First-principles data

compound & symmetry & system & theory & result \\
\hline
HfCs$_2$O$_3$ & Cmcm & - & r2SCAN & density 6.33 g/cm3; ΔE vs. competing phases -71 meV per atom; E$_{coh}$ per atom 5.40 eV per atom \\
CuPN$_2$ & I-42d & - & HSE06+D3 & theoretical band gap 3.29 eV \\
Ti$_6$PdGaN$_2$(100) & Fm$\bar{3}$m, cubic & - & r2SCAN & surface energy σ 1.97 J/m² \\
Al$_4$Ta$_2$C$_5$ & R-3m & selenium interstitial ($\mathrm{Se_{i}}$) & r2SCAN & single-atom selenium binding energy in the host -6.75 eV; change in cell volume induced by one extra selenium atom 22.7 Å³; change in total cell magnetisation on addition of one selenium atom 0.00 Bohr magnetons \\